A Fe interstitial (Feᵢ) in 4H-carborundum (4H phase, neutral defect, spin magnetic moment 2 μ_B, defect density 1×10^20 cm^-3) was studied in PBEsol (partly with r2SCAN force constants) + T-matrix and Boltzmann transport (remark: the same calculation in r2SCAN missed its lab check; leaves out scattering by the defect's spin or reorientation; from a small supercell, whose images affect the defect strongly; rough, as its distortion may be an artifact of one k-point), where its mean phonon-defect scattering rate (2 THz) equals 0.82 ns⁻¹, its mean phonon-defect scattering rate (3 THz) equals 76 ns⁻¹, its mean phonon-defect scattering rate (4 THz) equals 26 ns⁻¹, its mean phonon-defect scattering rate (6 THz) equals 230 ns⁻¹, its mean phonon-defect scattering rate (8 THz) equals 150 ns⁻¹ and its mean phonon-defect scattering rate (12 THz) equals 120 ns⁻¹.